DFT results

formula, case, method, remark, result
an O vacancy holding one H in amorphous InGaZnO4, -, DD-PBE0, "a learned potential made the glass; not checked against measurements; leaves out levels buried in the valence band; some of its traps are shallow in r2SCAN, and may ionise in a larger cell", "standard deviation over sites of the occupied Kohn-Sham defect level, charge -1 0.45 eV"
methyl-functionalized amorphous SiO₂ (model of SiOCH) with 2.8 Si-CH₃/nm² and 1.4 OH/nm², "reaction O-[C3H9Si]* + Ta(NMe2)5 → O-Ta(NMe2)4* + [C3H9Si]NMe2 (Ta(NMe2)5 = pentakis(dimethylamido)tantalum) at a full inhibitor layer of (dimethylamino)trimethylsilane (bound by SiMe3(NMe2) + H* → SiC3H9* + C2H7N; 0.7 per nm²), A = 1.45 nm², P = 10 Pa", transition-state theory on optB88-vdW//r2SCAN+rVV10, "not checked against measurements; a higher saddle may lie on the way; from a constrained structure, not a true saddle; one patch of a glass that a learned potential made; the separated products may be too high; the slab may have a lower form; with estimated vibrations", "log10(r_net / s⁻¹) per site at 150 °C, competing reactions neglected -21.5; log10(r_net / s⁻¹) per site at 250 °C, competing reactions neglected -17.8; log10(r_net / s⁻¹) per site at 350 °C, competing reactions neglected -15.2"